Simulation summary

When cleavage of hydrogen from surface-bound SiH3, with SiH2 and H both staying adsorbed, on Mo3Si(110) terminated by silicon is calculated with optB88-vdW//rev-vdW-DF2 (remark: the same calculation in rev-vdW-DF2 missed its lab check), the activation energy from the adsorbed reactant is 0.10 eV.